Simulation summary

r2SCAN with half a core hole gives an O atom (neighbours Ga at 1.85 Å (which has 4 O), In at 2.11 Å (5 O), In at 2.12 Å (6 O)) in low-density a-InGaZnO4 model with ρ = 4.75 g·cm⁻³ (undefected host, quenched structure no. 8, broadening width 1 eV, energies corrected to reproduce the experimental peak in ZnO) (remark: such values missed their lab check; a learned potential made the glass) an O K-edge onset energy (σ = 0.25 Mb) of 531.69 eV, an O K-edge XAS centroid (528–548 eV) of 538.77 eV, an O K-edge XANES peak energy (peak 1 of 2) of 533.5 eV and an energy of the 2nd of 2 peaks in the O K-edge XANES of 536.6 eV.